DFT results

formula  symmetry  functional  lightness (L*)  CIELAB red-green coordinate a*  yellowness (b*)  CIELAB chroma
TiNbFeCo  F-43m  DFT-r2SCAN  78  -1  1  2
tetragonal SrPd₂InSn  P4/nmm  DFT-r2SCAN  85  -6  20  21
tetragonal Mg₃AgSn₂  P4/mmm  DFT-r2SCAN  92  0.00  2  2
tetragonal Fe₄Rh₅  I4/mmm  DFT-r2SCAN  86  -2  0.00  2
Mg7Zr  P-6m2  DFT-r2SCAN  84  3  -1  4
tetragonal MnFeAl  P4/nmm  DFT-r2SCAN  79  2  5  5
YNbC2  Pnma  DFT-r2SCAN  72  1  4  4
trigonal SrRhV₂O₈  P3̄m1  DFT-r2SCAN  47  -5  0.00  5
rhombohedral CaSc(BO₃)₂  R3̄  DFT-r2SCAN  25  10  3  10
monoclinic Mg₄Rh₂In₃  C2/m  DFT-r2SCAN  76  2  4  4
cubic PtGaSi  F4̄3m  DFT-r2SCAN  75  4  11  11
orthorhombic WMo  Cmme  DFT-r2SCAN  80  1  1  1
tetragonal YCuBC  P4/nmm  DFT-r2SCAN  69  6  -1  6
orthorhombic Sc₅TiRu₆  Cmmm  DFT-r2SCAN  73  -3  -2  4
tetragonal MgCuAg₂  I4̄m2  DFT-r2SCAN  93  -1  34  34
monoclinic La₄Ni₂InGe₄  C2/m  DFT-r2SCAN  76  2  1  2
tetragonal Y₂Mg  P4/mmm  DFT-r2SCAN  75  0.00  -6  6
CuPt2Se4  Fd-3m  DFT-r2SCAN  74  -3  -5  6
tetragonal Ti₈MnCu₃  P4/mmm  DFT-r2SCAN  82  -2  5  5
tetragonal CaRhN  P4/mmm  DFT-r2SCAN  83  -2  7  8
Sc2Pt9In  P4/mmm  DFT-r2SCAN  82  0.00  -4  4
Y7Pt2Se2  Imm2  DFT-r2SCAN  72  2  12  12
orthorhombic MgPdCuAu  Pmmm  DFT-r2SCAN  83  4  7  8
tetragonal W₂RhPt  P4/mmm  DFT-r2SCAN  82  0.00  1  1